According to PBEsol on HSE06 geometries, the N_{i}–S_{Si} pair in diamond cubic Si (space group Fd-3m, #227) (charge 0, spin 1/2, about Cs symmetry, nucleus: Si with 1 S at 2.34 Å and 3 Si at 2.34 to 2.36 Å, with the most spin, mean of 2 alike) (remark: the cell is far too small for this state; the isotropic part lacks core polarization) has an isotropic HFCC of ²⁹Si of -31.0 MHz and a ²⁹Si anisotropic hyperfine parameter b (with A∥ = a + 2b) of -6.40 MHz.